[DFT-PBEsol] Pb2Mg2SSe3 (space group P3m1): average volume per atom = 30.3 Å^3/atom
[DFT-HSE06] Ca2ZnWO6 (space group R3): computed E_g = 4.89 eV
[AM05] BaAg2Ga3 (space group P6/mmm): DOS near E_F (about ±0.2 eV) = 0.349 states/eV per atom
[DFT-r2SCAN] CuAsSe4 (space group C2/m): DOS near E_F (about ±0.2 eV) = 0.476 states/eV per atom
[DFT-r2SCAN] Mn6GaGe (space group P4/mmm): a = 3.792 Å, c-axis length = 7.411 Å, D_calc = 7.353 g/cm^3, average nearest-neighbor distance = 2.649 Å, distance from germanium to the closest atom in its first coordination shell = 2.646 Å, maximum distance from Ge to its first-shell neighbors = 2.682 Å
[rMS-RPBEl] LaPtAu2 (space group C2/c): average volume per atom = 21.3 Å^3/atom
[DFT-PBEsol] BaSr2Sc2O6 (space group I4/mmm): directionally averaged hole effective mass (harmonic mean) = 1.318 mₑ
[r²SCAN+rVV10] MnAl6 (space group Cmcm), uniaxially strained by -2.25% along [001], zero transverse strain: DOS near E_F (about ±0.4 eV) = 0.310 states/eV per atom, strain-induced change in total energy = 4.529 meV atom⁻¹, σ_uniaxial (tensile > 0) = -4.558 GPa
[DFT-r2SCAN] GaAl5P5N (space group P3m1): electron band mass = 0.31 mₑ
[G0W0+BSE] HfO2 (space group Pa-3): exciton binding energy (lowest direct state) = 0.538 eV, lowest bright exciton energy = 5.527 eV, reflectance at 589 nm = 14.17 %, refractive index at a wavelength of 589 nm = 2.207; vs measured: HfO2 (phase not stated): refractive index 1.95 (infrared)
[DFT-PBEsol] RaCr2Bi2 (space group I4/mmm) (remark: not the ground state): magnetization M = 1.59 Bohr magnetons per atom
[DFT-PBEsol] Sc3Li4 (space group I4/mmm): average volume per atom = 20.6 Å^3/atom
[DFT-r2SCAN] Rb2HfClBr5 (space group I4mm) (remark: doubtful): electron band mass = 1.41 mₑ
[DFT-HSE06] Ag3CuBr8 (space group R-3m), under 2 GPa pressure (remark: doubtful: the run may have ended in a false, metastable or unconverged electronic or spin state): DOS near E_F (about ±0.4 eV) = 0.467 states/eV per atom
[HISS] NbMoSi2C4 (space group P3m1): average volume per atom = 11.7 Å^3/atom
[PET-OMat-S (machine-learned potential)] CuAuIn (space group Imma) (remark: without LO-TO splitting): highest phonon wavenumber at q = 0 (without LO–TO splitting) = 209 cm-1